Calculated properties

| Crystal | Symmetry | Case | Theory | Remark | Result |
|---|---|---|---|---|---|
| NbIr3 | P6_3/mmc | - | rVV10 | - | density of states within about 0.2 eV of the Fermi level 0.421 states/eV per atom |
| RbPdF6 | R-3m | - | optPBE-vdW | - | density of states within about 0.2 eV of the Fermi level 1.340 states/eV per atom |
| ordered Zr1.5Ti1.5Ga | P-6m2 | - | BLYP | doubtful: the average over energy may be far from the value at the Fermi level itself, and can even change the other way | density of states within about 0.2 eV of the Fermi level 0.925 states/eV per atom |
| DyIBr | P2_1/m | using the LaIBr cell parameters | TM | - | density of states within about 0.2 eV of the Fermi level 2.120 states/eV per atom; spin polarisation near the Fermi level -79.86 %; largest spin moment on one atom 4.118 μB |